At the ωB97X-D3(BJ) level, gaseous LaH(NEtMe)2⁻ (doublet, anion of: bis(ethylmethylamido)hydridolanthanum) shows a lanthanum–hydrogen distance (centre to ligand) of 2.236 Å, a lanthanum–nitrogen distance (centre to ligand) of 2.323 Å, a smallest angle between La–H and La–N bonds at the same La atom of 106 deg, a θ_max(H–La–N) of 110 deg and a nitrogen–lanthanum–nitrogen angle of 106 deg.